Computed values

Q: What does r2SCAN meta-GGA give for Lu(BF4)F2 in P-4m2?
A: The ε∞ is 1.95, the lowest optical phonon frequency at Γ is -138 cm^-1 and the top of the phonon spectrum at Γ with the LO–TO correction applied is 1298 cm^-1.

Task: estimate the r2SCAN meta-GGA result for CaNiO₃ in #148.
Answer: ε∞ 6.87, lowest optical phonon frequency at Γ 195 cm^-1 and top of the phonon spectrum at Γ with the LO–TO correction applied 682 cm^-1

Task: estimate the r2SCAN meta-GGA result for PdSi₃P₄ in #121.
Answer: ε∞ 16.36

Task: estimate the r2SCAN meta-GGA result for Na₂Sr(CO₃)₂ in #1.
Answer: ε∞ 2.37, frequency of the lowest-lying optical mode 67 cm^-1, top of the phonon spectrum at Γ with the LO–TO correction applied 1577 cm^-1 and 1/ε∞ − 1/ε_0 0.276